Calculated properties

[SOGGA] ZrNi2Cu [I4/mmm], neutral zirconium-on-nickel antisite (Zr(Ni)), 32-atom host supercell: D(E) averaged from about 0.4 eV below to about 0.4 eV above EF = 0.564 states/eV per atom
[PBEsol] RbMn2Cr3S8 [Cm]: magnetic moment per atom = 0.98 μB/atom